First-principles data

| formula | system | functional | remark | reactant Ead (negative for exothermic adsorption) [eV] | energy of reaction ΔEr (reactants and products both separated) [eV] | relative energy of the adsorbed product state before desorption (separated reactants = 0) [eV] | energy cost of releasing the product molecule from the surface into the gas phase [eV] |
|---|---|---|---|---|---|---|---|
| α-cristobalite SiO₂(101) slab with 4.9 single Si–OH groups per square nanometer of surface | reaction Mg-O-H* + InMe3 → Mg-O-InMe2* + CH4 (next cycle's ligand exchange; following O-H* + MgCp2 → O-Mg(C5H5)* + CpH and then O-Mg(C5H5)* + H2O → O-Mg(OH)* + CpH; the grafted Mg is bonded to two O and one OH of the surface), 1.63 nm² cell | rev-vdW-DF2//r2SCAN+rVV10 | not checked against measurements; the reference surface relaxed to a lower form; the starting fragment isn't quite the equation's | -0.94 | -2.08 | -2.15 | 0.07 |